Simulation summary

Q: What does HSE06 give for an O monovacancy near the interface of Al$_{2}$O$_{3}$-capped, As-terminated In$_{0.5}$Ga$_{0.5}$As(001) (1.8 Å into the amorphous Al2O3 from interface 1, the upper As-terminated (001) face of In0.5Ga0.5As against Al2O3, at a site bonded to 4 Al, Fermi level at the VBM of In0.5Ga0.5As, against O2 molecules) (remark: one site in one model; not checked against measurements)?
A: The defect formation energy in charge state 0 is 6.22 eV, the defect formation energy in charge state -1 is 7.45 eV and the defect formation energy in charge state -2 is 8.35 eV.

Q: What does HSE06 give for interstitial O in amorphous In-Ga-Zn oxide (In:Ga:Zn = 2:1:2) (at a site where it rests at charge 0 as a peroxide ion, with O bonded to Ga at 1.88 Å, In at 2.24 Å, and O bonded to In at 2.19 Å, In at 2.24 Å, Fermi level at the conduction band minimum, against ½O2) (remark: a learned potential made the glass; not checked against measurements, and a related check on crystals missed; one site in one model)?
A: The formation energy in charge state 0 is 0.97 eV.

Q: What does HSE06 give for F on O's site in amorphous In-Ga-Zn oxide (In:Ga:Zn = 2:3:1) (at an O site originally bonded to Ga at 1.86 Å, Ga at 1.87 Å, In at 2.30 Å, Fermi level at the conduction band minimum, against ½F2 and ½O2) (remark: a learned potential made the glass; not checked against measurements; one site in one model; includes a lasting rearrangement of the glass)?
A: The formation energy in charge state +1 is -0.73 eV.

Task: estimate the rev-vdW-DF2 result for Ti(CH3CH(CH2)O)(CH3CH(CH3)O)3 adsorbed on Si/Ti-terminated Ti5Si3(0001) (remark: this method missed its lab check; the program warned about an electronic state).
Answer: formation energy ΔE$_{f}$ with respect to solid titanium and gaseous CH$_{4}$, H$_{2}$O and H$_{2}$ 0.57 eV

Task: estimate the optB88-vdW//rev-vdW-DF2 result for Ni(tmeda)(C2H5)Cl adsorbed on Al-terminated Ni2Al3(10-11) (tmeda: tetramethylethylenediamine) (remark: the same calculation in rev-vdW-DF2 missed its lab check; a bond is so stretched that an adsorbate may be little more than its pieces; a pose with a barely broken bond is lower; some starts fell apart, so it may be short-lived).
Answer: ΔE$_{f}$ (vs. Ni(s), CH$_{4}$(g), NH$_{3}$(g), HCl(g), H$_{2}$(g)) 3.50 eV

Q: What does RPBE//rev-vdW-DF2 give for Ta(CH$_{3}$O)$_{2}$(NH$_{2}$) adsorbed on the N termination of epsilon-TaN(10-11) (remark: the same calculation in rev-vdW-DF2 missed its lab check)?
A: The ΔE$_{f}$ (vs. Ta(s), CH$_{4}$(g), H$_{2}$O(g), NH$_{3}$(g), H$_{2}$(g)) is -0.77 eV.

Q: What does HSE06 (relaxed in HSE06) give for amorphous indium gallium zinc oxide (In:Ga:Zn = 1:3:6 in atomic ratio) with interstitial chlorine (at a site where it relaxes in charge state -1 to a chloride ion with one Cl–In bond of 2.55 Å and two Cl–Zn bonds of 2.58 and 2.64 Å, Fermi level at the CBM, relative to ½Cl$_{2}$) (remark: a learned potential made the glass; not checked against measurements; one site in one model)?
A: The formation energy in charge state -1 is -1.45 eV.

Q: What does HSE06 give for interstitial O near the interface of Al2O3 on Al0.25Ga0.75N(0001) (0.9 Å into the amorphous Al2O3 from interface 1, the Ga face, (0001), of Al0.25Ga0.75N against Al2O3, bonded to 3 Al at charge +1, bonded to 3 Al at charge -2, Fermi level at the VBM of Al0.25Ga0.75N, against O2 molecules) (remark: one site in one model; the defect moves or rebonds away from this site; its depth differs with its charge; not checked against measurements)?
A: The defect formation energy in charge state +1 is 0.02 eV.

Task: estimate the RPBE//rev-vdW-DF2 result for dmpd adsorbed on Ru(10-15) precovered with 13.3 O per nm² (1.35 nm² cell, dmpd: 2,4-dimethylpentadienyl) (remark: the same calculation in rev-vdW-DF2 missed its lab check on clean surfaces; the layer rearranges into a higher form than its reference, and a lower one may exist; the search may have missed a lower arrangement of the layer).
Answer: E$_{form}$ using CH$_{4}$ gas and H$_{2}$ gas as references 8.87 eV and change in adsorption energy relative to the clean surface (positive = weaker binding) 3.09 eV

Task: estimate the HISS result for O_i near SiO$_{2}$/4H-SiC on the polar (0001) and (0001̄) faces (model 3) (0.7 Å into the amorphous SiO2 from interface 1, the Si face, (0001), of 4H-SiC against SiO2, bonded to 1 C + 1 Si at charge +2, bonded to 2 Si at charge -2, Fermi level at the VBM of 4H-SiC, against O2 molecules) (remark: one site in one model; not checked against measurements).
Answer: defect formation energy in charge state +2 -5.37 eV, defect formation energy in charge state +1 -4.44 eV, defect formation energy in charge state 0 -3.86 eV and defect formation energy in charge state -2 4.30 eV

Q: What does RPBE//rev-vdW-DF2 give for AlO adsorbed on the Al/Ru-terminated RuAl(110) surface (remark: the same calculation in rev-vdW-DF2 missed its lab check)?
A: The formation energy referenced to solid Al and gas-phase H$_{2}$O and H$_{2}$ is -0.85 eV.

Q: What does RPBE//rev-vdW-DF2 give for Al(dmap)(CH3) adsorbed on Al/Ni-terminated NiAl(110) precovered with 3.2 Al(CH3) per nm² (0.94 nm² cell, dmap: 1-dimethylamino-2-propoxide) (remark: the same calculation in rev-vdW-DF2 missed its lab check on clean surfaces)?
A: The ΔE$_{f}$ (vs. Al(s), CH$_{4}$(g), H$_{2}$O(g), NH$_{3}$(g), H$_{2}$(g)) is 5.49 eV and the change in adsorption energy relative to the clean surface (positive = weaker binding) is 0.85 eV.

Task: estimate the r²SCAN result for oxygen at an interstitial site near the junction of orthorhombic-phase Hf$_{0.5}$Zr$_{0.5}$O$_{2}$(100) and amorphous SiO$_{2}$ (0.8 Å into the amorphous SiO2 from interface 2, bonded to 1 O + 1 Si at charge +2, bonded to 1 Hf + 2 Si at charge -2, Fermi level at the VBM of orthorhombic Hf0.5Zr0.5O2, against O2 molecules) (remark: one site in one model; not converged with the cell's size; not checked against measurements).
Answer: defect formation energy in charge state -2 4.37 eV

Task: estimate the rev-vdW-DF2 result for EtCp adsorbed on Si-terminated NiSi2(111) precovered with 15.6 Si per nm² (1.15 nm² cell) (remark: this method missed its lab check on clean surfaces).
Answer: E$_{form}$ using CH$_{4}$ gas and H$_{2}$ gas as references 5.84 eV

Q: What does HISS give for an Al vacancy near the interface of SiO2 on the polar faces of Al0.25Ga0.75N (1.4 Å into the Al0.25Ga0.75N from interface 2, the N face, (000-1), of Al0.25Ga0.75N against SiO2, at a site bonded to 4 N, Fermi level at the VBM of Al0.25Ga0.75N, against fcc Al) (remark: one site in one model; includes a wider rearrangement of the stack; not converged with the cell's size; a hybrid's energy for a metal is a doubtful reference; not checked against measurements)?
A: The defect formation energy in charge state +2 is 5.53 eV.

Task: estimate the HSE06 result for an O vacancy near the interface of SiO2 on Si3N4 (model 2) (with the Fermi level at the a-Si$_{3}$N$_{4}$ VBM and O$_{2}$ molecules as reference state, 5.4 Å into a-SiO$_{2}$ from interface 1, 2 silicon neighbors) (remark: one site in one model; its rebonding leaves an atom further out short of a bond; not checked against measurements).
Answer: defect formation energy in charge state +2 4.66 eV